Computed values

With DFT (r2SCAN), we obtain for a Si dangling bond (backed by two Si and one O) near the interface of HfO2 on Si(001) (0.6 Å into the Si from interface 2, the lower (001) face of Si against HfO2, total charge -1, reaction: Si-H + H in a bond of the channel → bare Si + H2) (remark: one path at one site in one model; the bonds that change differ from those named; an end point may not be fully relaxed; the path dips below its end; the reactants have a lower arrangement; the same calculation in HSE06 missed its lab check) a reaction energy, ΔE of 0.27 eV.